CaCdF₂Cl₂ (#10) / HSE06+D3(BJ) (remark: doubtful: this method may have relaxed the cell to another structure than the given one) / hole mass (harmonic mean over directions): 4.831 m_e / shear modulus (Hill average): 11.80 GPa / Young's modulus (Hill average): 30.28 GPa / highest zone-centre vibration of the computed cell: 365.7 cm⁻¹ / energy of mixing from CdFCl and CaFCl in the R-3m structure: -8.227 meV/atom
Na2InScSeS3 (Pm) / PBEsol / hole mass (harmonic mean over directions): 0.480 m_e / shear modulus (Hill average): 29.66 GPa / Young's modulus (Hill average): 74.26 GPa / Poisson's ratio (Hill average): 0.252 / longitudinal speed of sound in a polycrystal: 4.872 km/s
InScB2N4 (I-42m) / PBEsol (remark: doubtful) / hole mass (harmonic mean over directions): 1.416 m_e
ZnCd3Al4As4O4 (P1) / r²SCAN / hole mass (harmonic mean over directions): 0.617 m_e / highest zone-centre vibration of the computed cell: 683.6 cm⁻¹ / energy of mixing from ZnAlAsO and CdAlAsO in the Pca21 structure: -2.675 meV/atom